Simulation summary

Task: estimate the RPBE on r²SCAN geometries result for interstitial Hf in amorphous Ru80P20 (relaxed from the largest voids, mean over sites) (remark: not checked against measurements; a learned potential made the glass; other atoms move most in some hops).
Answer: solution energy at the saddle point of the lowest-barrier hop, relative to bulk Hf 0.97 eV

Task: estimate the DD-r²SCAN + one-dimensional multiphonon theory with HSE06 coupling result for a pair made of a H interstitial and Ga-site Fe in beta-Ga2O3 (on the Ga site with 6 O neighbours at a mean 2.00 Å, net spin 4 μB at charge +2 and 5 μB at charge +1) (remark: the pair isn't bound at some charges; the host also self-traps holes; from an extrapolated curve; the repulsion is overstated; such values missed their lab check badly, and real capture can be far faster).
Answer: direct nonradiative multiphonon hole capture cross section at T = 300 K, initial charge state +1 1.7e-20 cm²

Task: estimate the ωB97M-V/SMD//B3LYP-D4 result for the aqueous-phase oxidation of Si(GeH3)3-GeH3 at its Si-Ge bond by a peracetic acid/HF mixture (SiGe cluster model) (3 further explicit waters, etchant at 1 mol/L, its parts already together, one-step oxidation) (remark: this method missed its lab check).
Answer: electronic energy of the pre-reaction complex with respect to the separated reactants -32.9 kJ/mol, electronic energy of the transition state relative to the separated reactants (Si-O forms, Ge-O forms, Si-Ge breaks, O-O breaks and 3 H transfers) 74.9 kJ/mol and ΔE_el(separated reactants → product complex) -446.9 kJ/mol

Task: estimate the DFT (r2SCAN) result for the Cu_Mo + N_i defect complex in Mo [Im-3m] (108-site supercell, 2.49 Å apart, sharing 2 host neighbours, N beside 5 Mo) (remark: not checked against measurements; the interaction reaches far, so further shells and periodic images may matter).
Answer: binding energy (positive for attraction) 0.091 eV

Task: estimate the PBEsol on HSE06 geometries result for a pair made of Al-site Y and O-site C in α-Al2O3 [R-3c] (charge +3, spin 1/2, about C1 symmetry, nucleus: O with 1 C at 1.41 Å, 2 Al at 1.91 to 2.11 Å and 1 Y at 2.39 Å, 1.41 Å from the atom with the most spin).
Answer: isotropic hyperfine interaction with the oxygen-17 nucleus -2.92 MHz, axial component of the ¹⁷O hyperfine tensor, (A∥ − A_iso)/2 -12.9 MHz, C_Q(¹⁷O) -7.40 MHz and Voronoi spin population of the atom 0.074 electrons

Q: What does DD-PBE0 on HSE06 geometries give for Ge-site Zn in rutile GeO2 (charge +1, spin 3/2, about C2h symmetry)?
A: The total spin population on the Ge atoms is -0.06 electrons, the total spin population on the O atoms is 2.89 electrons and the total spin population on the Zn atoms is 0.17 electrons.

Task: estimate the DFT (r2SCAN) result for Mg migration by the interstitial mechanism in HfC [Fm-3m].
Answer: QTAIM charge of Mg in the ground-state configuration 1.54 e, m_Mg, lowest-energy state 0 μ_B, relaxation volume in the lowest-energy state 18.1 Å³, shortest Mg–C interatomic distance in the most stable configuration 2.05 Å and shortest Mg–Hf interatomic distance in the most stable configuration 2.33 Å

Task: estimate the r²SCAN-D4/SMD//B3LYP-D4 result for the aqueous oxidation of the Si-H bond of Si(OSiH3)(SiH3)2-H (a cluster model of silicon's native oxide) by peracetic acid with HF (3 further explicit waters, etchant at 1 mol/L, its parts already together, multistep oxidation) (remark: this method missed its lab check).
Answer: effective activation Gibbs energy at 25 °C (maximum rise above the lowest preceding minimum, reactants included) 68.3 kJ/mol and log10(k_Eyring/s⁻¹) per bond at 25 °C with 1 mol/L pre-associated etchant 0.8

Task: estimate the optB86b-vdW on r²SCAN geometries result for migration of the Be interstitial in Ti [P6_3/mmc] (remark: the same calculation in r2SCAN missed its lab check).
Answer: maximum saddle-point energy along the path, referenced to the guest atom on a substitutional site 1.84 eV

Q: What does r²SCAN molecular dynamics give for the recoil ejection of N from the surface of GaN(0001), with H on three in four of the top Ga atoms (kick along the outward normal to the N atom, which has 4 N-Ga bonds to the surface and lies 2.31 Å below the highest atom, 1.05 nm² cell at 0 K, one trajectory after a recoil of 11.93 eV)?
A: The N kinetic energy perpendicular to the surface at 4.29 fs is 10.58 eV, the N kinetic energy perpendicular to the surface at 8.95 fs is 8.50 eV, the N kinetic energy perpendicular to the surface at 13.29 fs is 6.38 eV, the N kinetic energy perpendicular to the surface at 20.12 fs is 3.73 eV, the N kinetic energy perpendicular to the surface at 27.63 fs is 2.26 eV and the N kinetic energy perpendicular to the surface at 37.94 fs is 1.22 eV.

Task: estimate the DFT (LDA) result for Zn/Zr co-substituted wurtzite GaN with cation-site fractions of 8.33% Zn and 8.33% Zr ((0001) film at 0% biaxial strain, one quasi-random Ga40Zn4Zr4N48 cell, lowest unconstrained path found for polarization reversal in 48 formula units) (remark: not checked against measurements).
Answer: transition-state energy for polarization switching, relative to the initial polar state 103.5 meV per formula unit

Task: estimate the LAK with a full core hole on r²SCAN geometries result for an O atom (neighbours Ga at 1.86 Å (which has 5 O), Ga at 1.87 Å (4 O), Ga at 1.93 Å (5 O)) in amorphous indium gallium zinc oxide with an atomic ratio of In:Ga:Zn = 2:3:1 (defect-free, quenched sample 4, 1 eV broadening, energy scale calibrated to ZnO's measured peak) (remark: such values missed their lab check; a learned potential made the glass).
Answer: O K-edge onset energy (σ = 0.25 Mb) 533.35 eV, O K-edge XAS intensity-weighted average energy (IWAE, 528–548 eV) 538.52 eV, X-ray absorption peak energy E_p (O K edge, 1st of 2 peaks) 536.1 eV and energy of the 2nd of 2 peaks in the O K-edge XANES 542.6 eV

Q: What does DFT (PBEsol) give for the band of the symmetric Si-H stretch of SiH2 bonded to two Si (one mode per cell) at the reacting site after the step Si2H6(g) → Si2H5* + H* (at two neighbouring top atoms (bare Si and bare Si)) on otherwise H-covered Si(111) (1.2 nm² cell) (remark: not checked against measurements; the product may have lower forms)?
A: The I_IR per cell (E ⊥ surface) is 1.8 km/mol.

Q: What does LC-ωPBE-D3(BJ)/SMD//B3LYP-D4 give for Sn–O bond cleavage by HF in the tin silicate cluster model SnF3-OSi(OH)3 in aqueous solution (3 further explicit waters, etchant at 1 mol/L, a path on which the metal first binds the new group) (remark: this method missed its lab check; the change with temperature is unreliable; the metal has fewer neighbors than in many solids, so may react far more easily than its film; the metal may hold too few waters; ωB97M-V's barriers on metals are below measured ones; forms with a further bridge, which can be much lower, were left out)?
A: The log10 of the pseudo-first-order Eyring rate constant per bond in s⁻¹ at 80 °C and 1 mol/L etchant is 4.0.

Task: estimate the r²SCAN+rVV10//rev-vdW-DF2 result for the reaction Mo((CH3)3CN)2(N(CH3)2)2* + H* → Mo((CH3)3CN)2(N(CH3)2)* + HN(CH3)2* on Si-terminated tetragonal MoSi2(112) precovered with 4.8 H per nm² (1.65 nm² cell) (remark: the same calculation in rev-vdW-DF2 missed its lab check on clean surfaces' barriers; the surface itself rearranges).
Answer: E_TS − E_IS, with the reactants adsorbed separately as the initial state 1.20 eV

Q: What does HSE06-D3(BJ)//r²SCAN+rVV10 give for the etch step (*O)3SiF + HF(g) → (*O)2SiF2 + *OH (HF breaking the Si-O back bond; biaxially strained by -4%) on α-cristobalite SiO2(101) slab terminated by 4.9 single Si–OH groups per nm² of surface (1.50 nm² cell)?
A: The theoretical E_g of the thin slab before reaction, surface states included is 7.90 eV, the highest occupied level of the slab relative to the vacuum level before reaction is -9.23 eV, the energy of the lowest unoccupied state of the initial slab, referenced to vacuum is -1.33 eV, the theoretical transition-state bandgap of the thin slab with surface states is 7.68 eV and the theoretical energy gap E_g of the thin slab with its surface states after reaction, before product desorption is 7.99 eV.

Task: estimate the ωB97M-V/SMD//B3LYP-D4 with 12 explicit outer waters result for the aqueous redox couple [Cu(H2PO2)(H2O)5]⁺/[Cu(H2PO2)(H2O)2], written as [Cu(H2PO2)(H2O)5]⁺ + e⁻ ⇌ [Cu(H2PO2)(H2O)2] + 3 H2O (ligand, in any protonation state: hypophosphite) (remark: the method's mean absolute error on like measurements is 0.19 V).
Answer: standard potential E° vs. SHE 0.15 V

Task: estimate the hybrid DFT (HSE06) result for Si-site Re in α-Si3N4 [P31c] (on the 6c site with 4 N neighbours at a mean 1.74 Å) (remark: spin-orbit coupling matters here, and is left out; less sure for a partly filled d or f shell; the host's gap may be too narrow).
Answer: trap level E_t − E_v (-/4-) 5.26 eV and trap depth E_c − E_t (-/4-) 0.87 eV

Task: estimate the DFT (r2SCAN) result for an O atom (bonded to 2 Ga and 1 Zn; 3.46 Å from the defect) at interstitial H (charge -1; as a hydroxyl; nearest metals Zn at 2.5 Å, Ga at 2.5 Å, Zn at 2.6 Å, Ga at 2.7 Å and Zn at 2.8 Å) in gallium zinc oxide (amorphous, 1 Ga per 2 Zn) (remark: not checked against measurements; a learned potential made the glass; it may ionize in a larger cell; metals trap two of the electrons, and in HSE06 such forms are almost never as stable as charge +1; without the cell's charged background, about 0.2 eV higher per unit of positive charge; with the core hole its sign may differ).
Answer: O 1s BE shift (initial state only) vs. mean O BE of the defect-free film 0.11 eV and initial-state O 1s core-level binding energy shift relative to the same atom in the defect-free structure -0.06 eV

Q: What does LAK on r²SCAN geometries give for an O atom (bonded to 2 Ga and 1 Zn at 1.83 to 1.95 Å) (the higher in coupling of 2 such) in amorphous Ga-Zn oxide (Ga:Zn = 2:1) (defect-free, quenched sample 5) (remark: such values missed their lab check; a learned potential made the glass)?
A: The ¹⁷O quadrupolar coupling constant C_Q is 5.07 MHz.

Task: estimate the B3LYP-D4/C-PCM result for the second transition state in the aqueous cleavage of the Si-H bond of Si(OSiH3)(SiH3)2-H (a cluster model of silicon's native oxide) by HF with H3O⁺ (3 further explicit waters, etchant at 1 mol/L, its parts already together, associative path; at this point: H transfer).
Answer: Si–H distance to the leaving group 1.485 Å and imaginary-mode frequency ν_i (magnitude) 113 cm^-1

Task: estimate the LAK with a full core hole on r²SCAN geometries result for an O atom (neighbours Zn at 1.95 Å (which has 4 O), Zn at 2.14 Å (4 O), In at 2.16 Å (5 O), In at 2.25 Å (5 O); 2.63 Å from the defect) at an O vacancy (charge 0; the missing O was bonded to 1 In and 3 Zn; nearest metals In at 1.7 Å, Zn at 2.0 Å, Zn at 2.3 Å, Zn at 2.5 Å and Zn at 3.4 Å) in amorphous In-Ga-Zn oxide (In:Ga:Zn = 3:1:2) (1 eV broadening, energy scale calibrated to ZnO's measured peak) (remark: not checked against measurements; a learned potential made the glass; it may ionize in a larger cell).
Answer: oxygen K-edge photoabsorption cross section at peak 1 of 3 0.89 Mb, X-ray absorption cross-section σ at the 2nd of 3 O K-edge peaks 0.75 Mb and O K-edge XANES peak cross-section (peak 3 of 3) 0.56 Mb

Task: estimate the optB88-vdW//rev-vdW-DF2 result for the reaction Rh(EtCp)(cod)* → Rh(cod)* + (EtCp)* on Rh(211) precovered with 7.9 NH per nm² (1.78 nm² cell, cod: 1,5-cyclooctadiene) (remark: the same calculation in rev-vdW-DF2 missed its lab check on clean surfaces' barriers; any barrier to entering the layer is left out; only an estimate, as no saddle converged).
Answer: E_TS relative to the gas-phase reactant -0.08 eV

Q: What does DFT (r2SCAN) give for a Zn atom (bonded to 4 O; 3.58 Å from the defect) at interstitial H (charge -1; as a hydroxyl; nearest metals Ga at 2.5 Å, Zn at 2.6 Å, Zn at 2.8 Å, Zn at 2.8 Å and Ga at 3.1 Å) in gallium zinc oxide (amorphous, 1 Ga per 1 Zn) (remark: not checked against measurements; a learned potential made the glass; metals trap two of the electrons; includes a lasting rearrangement of the glass; without the cell's charged background, about 0.2 eV higher per unit of positive charge; with the core hole its sign may differ)?
A: The Zn 1s BE shift (initial state only) vs. mean Zn BE of the defect-free film is -0.37 eV and the initial-state Zn 1s core-level binding energy shift relative to the same atom in the defect-free structure is 0.02 eV.

Task: estimate the r²SCAN+rVV10 result for a shorted metal-ferroelectric-metal structure of Pca2_1 Hf0.5Zr0.5O2(001) with Ti-terminated TiN(111) as top and bottom electrodes (8 cation planes thick, ordered alloy, rock-salt TiN strained to fit the film, abrupt single-domain model, polarization counted from cubic fluorite, with La in place of all the outermost cations and 1/2 O removed for each outermost cation at its top interface) (remark: not checked against measurements).
Answer: energy asymmetry between the polar states, E(P_up) − E(P_down) -0.30 J m⁻² and first-order offset voltage applied to the top electrode to make P_up and P_down equally stable 0.33 V

Q: What does optB86b-vdW on r²SCAN geometries give for Os on W's site in W [Pm-3n] (the lowest of the inequivalent sites) (remark: not checked against measurements)?
A: The heat of solution of Os from bulk osmium is -0.19 eV.

Q: What does DD-RSH-CAM + a hydrogenic model with r²SCAN's band mass give for Y on Pb's site in galena (PbS) [Fm-3m] (remark: spin-orbit coupling matters here, and is left out; this method missed its lab check)?
A: The trap level E_t − E_v (+/0) is 0.59 eV and the trap depth E_c − E_t (+/0) is 0.00 eV.

Q: What does transition-state theory on r²SCAN+rVV10 give for the reaction Ca-O + NH3 → Ca-NH2 + H-O of one molecule with one Ca-O bond in amorphous CaMgSi2O6 (at one 2.31 Å bond picked for a low transition state and for a low product, with the attacked Ca bonded to 6 O, and the leaving O to 1 Si and 2 Ca at angles of 108° and 132° to the bond) (remark: not checked against measurements; a learned potential made the glass; other bonds change too; may be several orders of magnitude too high; the search is unsure in glasses with a metal; the attacked bond doesn't fully break; no tunnelling or back reaction)?
A: The reaction rate per bond at 25 °C in equilibrium with a gas reservoir at 1 bar (log10 of the value in s⁻¹) is -6.0.

Q: What does LAK on r²SCAN geometries give for a Ga atom (bonded to 5 O; to 4 O without the defect; 3.97 Å from the defect) at interstitial H (charge -1; as a hydroxyl; nearest metals In at 2.4 Å, Ga at 2.5 Å, In at 2.8 Å, In at 2.8 Å and In at 3.2 Å) in amorphous indium gallium zinc oxide with an atomic ratio of In:Ga:Zn = 2:1:1 (remark: such values missed their lab check; a learned potential made the glass; it may ionize in a larger cell; metals trap two of the electrons, and in HSE06 such forms are almost never as stable as charge +1; includes a lasting rearrangement of the glass)?
A: The ⁷¹Ga NMR quadrupolar coupling parameter C_Q is -13.5 MHz.

Q: What does DFT (r2SCAN) give for Ge-doped GaP (F-43m, 7.7×10²⁰ cm⁻³, 3.12% of P sites substituted) (periodic array of neutral dopants, at the undoped r2SCAN lattice, no spin-orbit coupling) (remark: the same calculation in HSE06 missed its lab check)?
A: The theoretical bandgap shift upon doping, measured between the host-like band edges is -0.148 eV.

Q: What does r²SCAN+rVV10 give for a single Ag adatom on Au(100)?
A: The adatom–Au bond length (shortest) at the most stable site is 2.72 Å, the height above the topmost atom of the clean surface at the most stable adsorption site is 1.69 Å, the Bader charge at the lowest-energy site is 0.24 e and the abs(m_s) of the adatom from Hirshfeld partitioning, lowest-energy adsorption site is 0.00 μ_B.

Q: What does PBE0-D3(BJ)//ωB97X-D3(BJ) give for gaseous Mo(MeCp)(CO)2 (name: dicarbonyl(methylcyclopentadienyl)molybdenum)?
A: The EA_adiab is 1.56 eV.